{"formula": "a-WO₃ (4.1 OH/nm², model of W native oxide) vs. a-SiO₂ (4.1 OH/nm²)", "case": "initial uptake of (cyclopentadienyl)trimethoxohafnium with no inhibitor, 10 Pa precursor partial pressure", "xc": "transition-state theory on HSE06-D3(BJ)//r²SCAN+rVV10 (no better than guessing on published processes)", "remark": "r2SCAN+rVV10 missed its lab check on sticking probabilities; first steps on ideal surfaces, not a film's selectivity; one patch of a glass that a learned potential made; the slab has a lower form; this approach missed its lab check on selectivity; uptake on oxidised W may be too high", "log₁₀ of the uptake-rate ratio of oxidized W to SiO₂ at 150 °C": 0.0, "log₁₀ of the uptake-rate ratio of oxidized W to SiO₂ at 250 °C": 0.0, "log₁₀ of the uptake-rate ratio of oxidized W to SiO₂ at 350 °C": 0.4}